At the r2SCAN level, the hexagonal Na₃Ca₃GaP₄ (112̄0) surface (space group P6₃mc) (outermost layer Na (out of NaCaP), subsurface CaP (out of NaCaP) and NaCaGaP₂) shows an outer atoms move out from slab middle (Na) of -0.14 Å.
At the r2SCAN level, the orthorhombic SrMg₄Ga (010) surface (space group Cmcm) (outermost layer half a layer of Mg, subsurface Mg) shows an outer atoms move out from slab middle (Mg) of -0.32 Å.
At the r2SCAN level, the perovskite YGaO₃ (100) surface (space group Pnma) (outermost layer 2 O, subsurface Y) shows an outer atoms move out from slab middle (O) of -0.21 Å.
At the r2SCAN+U level, the schafarzikite-type NiSb₂O₄ (100) surface (outermost layer SbO₂ (out of Sb₂O₂), subsurface Sb (out of Sb₂O₂) and O) shows an outer atoms move out from slab middle (O) of 0.29 Å and an outer atoms move out from slab middle (Sb) of 0.13 Å.
At the r2SCAN level, the (010) surface of LaMg11Ag (space group C2/m) (ending in half a plane of Mg over 2 Mg and 2 Mg) shows an outer atoms move out from slab middle (Mg) of -0.54 Å.
According to r2SCAN, the monoclinic BaSnO₂ (100) surface (space group P2₁/c) (outermost layer O, subsurface Sn and O) has an outer atoms move out from slab middle (O) of -0.59 Å.
At the r2SCAN level, the orthorhombic Zr₄CN (011) surface (space group Imma) (outermost layer half a layer of N, subsurface 4 Zr) shows an outer atoms move out from slab middle (N) of -0.30 Å.
According to r2SCAN+U, the orthorhombic Sr₄FeSbO₈ (010) surface (space group Cmmm) (outermost layer 2 O, subsurface 2 Sr) has an outer atoms move out from slab middle (O) of -0.01 Å.
At the r2SCAN level, the orthorhombic La₂Rh₅B₄ (010) surface (space group Fmmm) (outermost layer half a layer of La₂Rh, subsurface 2 B) shows an outer atoms move out from slab middle (La) of -0.29 Å and an outer atoms move out from slab middle (Rh) of -0.16 Å.
At the r2SCAN level, the orthorhombic ZrNb₂C₃ (103) surface (space group Immm) (outermost layer ZrNb₂C₃, subsurface ZrNb₂C₃) shows an outer atoms move out from slab middle (C) of 0.00 Å, an outer atoms move out from slab middle (Nb) of -0.17 Å and an outer atoms move out from slab middle (Zr) of -0.01 Å.
At the r2SCAN+U level, the triclinic Mn(PO₄)F (011̄) surface (space group P1̄) (outermost layer half a layer of O, subsurface P, half a layer of O and 2 O) shows an outer atoms move out from slab middle (O) of 0.06 Å.
At the r2SCAN+rVV10 level, the orthorhombic In₄Se₃ (010) surface (space group Pnnm) (outermost layer InSe, subsurface In and Se) shows an outer atoms move out from slab middle (Se) of -0.08 Å and an outer atoms move out from slab middle (In) of -0.40 Å.
According to r2SCAN+rVV10, the hexagonal BaAuP (101̄0) surface (space group P6₃/mmc) (outermost layer half a layer of Ba, subsurface AuP) has an outer atoms move out from slab middle (Ba) of -0.18 Å.
At the r2SCAN level, the cubic TaV₄W (100) surface (space group F4̄3m) (outermost layer half a layer of Ta, subsurface 2 V) shows an outer atoms move out from slab middle (Ta) of -0.41 Å.
According to r2SCAN+U, the monoclinic CaLa₂MoO₆ (010) surface (space group P2₁/c) (outermost layer O, subsurface O and LaO) has an outer atoms move out from slab middle (O) of -0.42 Å.
At the r2SCAN level, the orthorhombic GaIrS (110) surface (space group Pmn2₁) (outermost layer GaS, subsurface Ir) shows an outer atoms move out from slab middle (S) of 0.19 Å and an outer atoms move out from slab middle (Ga) of -0.27 Å.